Simulation summary

## hafnium titanate (space group I4_1/a, No. 88)
PBEsol+U results
remark: doubtful: the cell and its end members may not have kept one structure
ΔE_mix vs. P42/nmc HfO2 and P42/nmc TiO2: -59.39 meV atom⁻¹

## HfTi3O8 (space group I-42m, No. 121)
rev-vdW-DF2+U results
remark: doubtful: it includes the strain energy of another functional's geometry
ΔE_mix vs. P42/nmc HfO2 and P42/nmc TiO2: -9.665 meV atom⁻¹

## Hf3TiO8 (space group I-42m, No. 121)
PBE+U results
remark: doubtful: the cell and its end members may not have kept one structure
ΔE_mix vs. P42/nmc HfO2 and P42/nmc TiO2: -28.74 meV atom⁻¹